Calculations on YScAl2O6 in R32 with PBE (remark: doubtful: the cell and its end members may not have kept one structure) yield a mixing enthalpy with respect to R-3c YAlO3 and R-3c ScAlO3 of 13.59 meV per atom.